Calculated properties

## rhombohedral Zn2SnGeO6 (R3, no. 146), under biaxial strain of +0.75% in the (10-10) plane
GGA-PBE results
directional harmonic mean hole mass ⟨1/mh*⟩⁻¹: 2.717 m_0

## Sc3AlO6 (R32)
GGA-PBEsol results
remark: doubtful
directional harmonic mean hole mass ⟨1/mh*⟩⁻¹: 1.264 m_0

## tetragonal In2GaScN4 (I-4, no. 82), under biaxial strain of +1.6% in the (100) plane
GGA-PBEsol results
remark: doubtful
directional harmonic mean hole mass ⟨1/mh*⟩⁻¹: 1.688 m_0

## monoclinic La2SO6 (C2/c, no. 15)
GGA-PBE results
directional harmonic mean hole mass ⟨1/mh*⟩⁻¹: 3.229 m_0

## trigonal BeZn3S4 (P3m1, no. 156)
SCAN results
directional harmonic mean hole mass ⟨1/mh*⟩⁻¹: 0.526 m_0

## tetragonal KBiZr2O6 (I-42m, no. 121)
r²SCAN+rVV10 results
remark: doubtful
directional harmonic mean hole mass ⟨1/mh*⟩⁻¹: 2.560 m_0

## hexagonal Rb5AuSe3 (P-62m, no. 189), in the unit cell of Rb5AgSe3
r²SCAN+D3(BJ) results
remark: doubtful
directional harmonic mean hole mass ⟨1/mh*⟩⁻¹: 2.747 m_0

## tetragonal SrPbF4 (P4/nmm, no. 129), in the unit cell of BaPbF4
r²SCAN+D3(BJ) results
remark: doubtful
directional harmonic mean hole mass ⟨1/mh*⟩⁻¹: 5.499 m_0

## Cs2SiP2 (Ibam), -1% uniaxial strain along [010]
GGA-PBEsol results
directional harmonic mean hole mass ⟨1/mh*⟩⁻¹: 0.709 m_0
ΔE vs. the undeformed cell: 0.327 meV atom⁻¹
σ (uniaxial, tension positive): -0.322 GPa

## KLaHfO4 (P4/nmm), on the lattice of KLaTiO4
mBJ results
directional harmonic mean hole mass ⟨1/mh*⟩⁻¹: 1.780 m_0

## rhombohedral Bi3SbTe6 (R3m, no. 160), under biaxial strain of -0.8% in the (0001) plane
PBE+D3(BJ) results
remark: doubtful: the gap is so narrow that the bands may be inverted
directional harmonic mean hole mass ⟨1/mh*⟩⁻¹: 0.053 m_0

## orthorhombic GeSi11 (Pmm2, no. 25), +2% axial strain in the [010] direction
LDA results
remark: doubtful: the gap is so narrow that the bands may be inverted
directional harmonic mean hole mass ⟨1/mh*⟩⁻¹: 0.213 m_0